Calculated properties

| formula | symmetry | system | theory | remark | electron affinity χ [eV] | experiment |
|---|---|---|---|---|---|---|
| MgCdSe2 | P3m1 | (11-20) face, 10.7 Å slab | DFT (LDA) | - | 4.24 | - |
| SiGe | Pmm2 | (0 1 0) face, hydrogen-terminated film, 13.9 Å thick | DFT (LDA) | - | 3.39 | - |
| zinc-blende GaN | F-43m | (110) surface, 11.3 Å film | HSE06@PBE | - | 4.02 | GaN (wurtzite, P63mc): electron affinity = 4.2 eV |
| SrCaH4 | Pmn21 | (1 0 0) face, 7.5 Å slab | PBE0@PBE | - | 0.52 | - |
| ScGaN2 | P3m1 | (11-20) face, 5.1 Å slab | DFT-PBEsol | - | 2.69 | - |
| Bi3SbSe3Te3 | Pm | sheet, 1 layer | PBEsol+D3(BJ) | - | 4.82 | - |
| Ga6SeS5 | - | ultrathin sheet | SCAN | doubtful | 3.85 | - |
| GaAlAs2 | C2 | (1 0 0) face, 20.3 Å slab | DFT (LDA) | - | 4.21 | - |
| cubic CdF2 | - | (1 1 1) face, 6.2 Å slab | HSE06@PBE | - | 4.57 | CdF2 (fluorite, Fm-3m): electron affinity = 4 eV (single crystal, photoemission yield) |
| Ga2Al2GeO8 | C2/m | (0 0 1) face, 22.9 Å slab | DFT (LDA) | - | 5.65 | - |
| gray tin (Sn) | - | (1 1 1) face, hydrogen-terminated film, 11.3 Å thick | DFT-PBEsol | - | 4.50 | - |
| InAl2As2Sb | Imm2 | (010) surface, 4.2 Å film | DFT-PBEsol | - | 3.79 | - |
| In2PAs | R3m | (11-20) surface, 10.6 Å film | DFT-PBEsol | - | 4.16 | - |
| SnSSe | P3m1 | ultrathin sheet, 2 ML | HSE06@PBE | - | 5.30 | - |
| BiSbSe2Te | C2/m | ultrathin sheet, 1-layer slab | PBE+D3(BJ) | - | 4.66 | - |
| InGa2P3 | Imm2 | (010) surface, 17.7 Å film | HSE06@PBE | - | 4.19 | - |